SiCl3/Si-terminated Mo3Si(110) with an N precoverage of 11.8 nm⁻², cell cross-section 1.35 nm^2; rev-vdW-DF2 (remark: this method missed its lab check on clean surfaces; the surface itself rearranges; the layer rearranges into a lower form than its reference; may include a further rebuilding of the surface); energy of formation from HCl(g), SiH4(g) and H2(g): -3.26 eV; change in adsorbate binding energy from the clean surface (positive = weakened, negative = strengthened): 0.47 eV
t-HfO2, Ir substituting for Hf; DD-RSH-CAM (remark: spin-orbit coupling matters here, and is left out; less sure for a partly filled d or f shell); trap level Et − Ev (0/+): 2.63 eV; trap depth Ec − Et (0/+): 4.72 eV; trap level Et − Ev (-/0): 3.65 eV; trap depth Ec − Et (-/0): 3.69 eV; trap level Et − Ev (3-/-): 4.39 eV; trap depth Ec − Et (3-/-): 2.96 eV
Al3Ti [No. 139], site-exchange disorder, D0_22 structure, long-range order parameter S = 0.00 (S = 1 fully ordered, S = 0 random), ferromagnetic initial moments, static lattice, direction-averaged; LDA + Kubo-Greenwood on PBEsol geometries (remark: not checked against measurements; a cell changed shape, which a film might not allow; relaxed without spin); residual resistivity ρ_↑ of the spin channel parallel to the initial magnetic moments: 230 μΩ cm; spin-down residual resistivity (spin antiparallel to the initial moments): 230 μΩ cm
O vacancy near the amorphous SiO2/β-Ga2O3(-201) interface, 3.8 Å into β-Ga2O3 from interface 2, site bonded to 3 Ga; hybrid DFT (HSE06) (remark: one site in one model; this method missed its lab check); Fermi contact coupling of 69Ga at the atom carrying the most spin, charge state +1: 1200.3 MHz
CO release from adsorbed Ir(acac)(CO)2, leaving Ir(acac)(CO)* and CO*, over Ir(211) at a precoverage of 7.7 NH per nm², 1.82 nm² cell, acac: acetylacetonate; r2SCAN+rVV10//rev-vdW-DF2 (remark: the same calculation in rev-vdW-DF2 missed its lab check on clean surfaces' barriers; the barrier may be far too high, as the path may not begin at the reactant's lowest pose; the surface itself rearranges; the layer rearranges into a higher form than its reference, and a lower one may exist); Ea,app (from the gas-phase reactant): -2.13 eV; transition-state energy relative to that on the clean surface, both referenced to the gas phase: 2.96 eV
the reaction Ru(chd)(CO)* → Ru(chd)* + CO* on Al/Ru-terminated RuAl(110), chd: 1,3-cyclohexadiene; r2SCAN+rVV10//rev-vdW-DF2 (remark: the same calculation in rev-vdW-DF2 missed its lab check; the slab's lower magnetic state isn't used); activation barrier relative to the adsorbed reactant: 0.45 eV
freestanding (-111)-oriented monoclinic Hf0.5Zr0.5O2 (P21/c) thin film with a thickness of 3 cation layers, interleaved Hf and Zr planes, each face modified by 4 replacement(s) of one O with 2 F per 44 Å² cell; r2SCAN+rVV10 (remark: not checked against measurements); magnitude of the vacuum potential step across the slab: 0.04 eV
SiO2 layer on Si0.5Ge0.5(001) strained to match silicon in-plane, Si dangling bond (backed by two Si and one Ge, a centre of the Pb family) with P in place of the Si near the interface, at a depth of 0.9 Å in the Si0.5Ge0.5 from interface 1; DFT (r2SCAN) (remark: one site in one model; shallow levels aren't counted); charge state with the lowest formation energy at every Fermi level in the Si0.5Ge0.5 gap: 0.00 e
WSi2 [I4/mmm], Be migration by the vacancy mechanism, on Si's site, paired with a vacancy of Si; RPBE on r2SCAN geometries (remark: not checked against measurements; activation energies built on it missed their lab check); activation energy for migration within the (001) plane: 0.65 eV; upper bound on the barrier to 3D long-range migration, Em: 1.45 eV; highest saddle-point energy for solute jumps, relative to the most stable solute–vacancy pair: 0.65 eV
non-crystalline In–Ga–Zn oxide with [In]:[Ga]:[Zn] = 1:1:2, O atom (bonded to 1 In, 2 Ga and 1 Zn; 3.49 Å from the defect) at interstitial H (charge -1; as H on metal; nearest metals Ga at 1.7 Å, Zn at 1.8 Å, Zn at 2.3 Å, Ga at 2.4 Å and Ga at 3.5 Å); DFT (r2SCAN) (remark: such values missed their lab check; a learned potential made the glass; usually not the lowest form at this charge; the sign means little, as η is near 1); oxygen-17 quadrupolar coupling C_Q: -2.03 MHz; η (EFG): 0.91
GaAs, interstitial Si (Si_i) diffusion, path: the lowest for long-range travel, charge 0; DFT-PBEsol; barrier height for migration: 0.46 eV
MgO, complex of B substituting for Mg and Sc substituting for Mg, charge +2, atom: O with 1 B at 1.41 Å and 4 Mg at 2.18 to 2.25 Å, 1.4 Å from the defect; HSE06 ΔSCF on r2SCAN geometries (remark: such values missed their lab check); O 1s core-level binding energy shift from the defect-free crystal: 2.69 eV
(2×1) Ge(100) with I on every dimer atom, one each, etch step Cl2(g) → Cl (on a further I) + Cl (on the site's own Ge), with none of the surface's bonds parted, and I-I formed (the first reaction of Cl2 near the Ge-Ge dimer bond of (*Ge)2(*GeI)GeI), 1.28 nm^2 surface supercell; transition-state theory on HSE06-D3(BJ)//r2SCAN+rVV10 (remark: r2SCAN+rVV10 missed its lab check on barriers; a lower path may exist; another bond may react more easily); log10(rate/s⁻¹) per free site, from the gas at 1 Torr and 25 °C: -14.8; log10(rate/s⁻¹) per free site, from the gas at 1 Torr and 250 °C: -7.7; log10(rate/s⁻¹) per free site, from the gas at 1 Torr and 600 °C: -3.8; log10(k/s⁻¹) from the adsorbed state at 25 °C: -8.8; log10(k/s⁻¹) from the adsorbed state at 250 °C: -0.2; log10(k/s⁻¹) from the adsorbed state at 600 °C: 4.4
cation-deficient wurtzite ZnO with 2.08% of cation sites vacant to compensate Hf on 2.08% of cation sites, 0 GPa, one Zn46HfO48 quasirandom supercell, spatially uniform +P to −P switching through P6_3/mmc; r2SCAN+rVV10 (remark: this method missed its lab check; real films switch at far lower fields); Ec (intrinsic, max. path slope, forward): 12.3 MV/cm; intrinsic coercive field for backward switching, from the steepest slope of the energy path: 12.4 MV/cm
CF3C(O)CC(CF)O* dissociating to CC(O)CC(CF3)O* + F* on Al/Cu-terminated θ-CuAl2(101); RPBE//rev-vdW-DF2; activation barrier relative to the adsorbed reactant: 0.20 eV
amorphous Al2SiO5 network, reaction Al-O + NH3 → Al-NH2 + H-O of one molecule with one Al-O bond, one bond selected for low TS and product energies, r = 1.72 Å, CN(attacked Al) = 4 O, CN(leaving O) = 2 Al, angle at the leaving atom 169°; r2SCAN+rVV10 (remark: this method missed its lab check on reaction energies; a learned potential made the glass; other bonds change too; the search is unsure in glasses with a metal; the attacked bond doesn't fully break); ΔE_rxn (vs. free molecule + empty glass, negative = favourable): -1.21 eV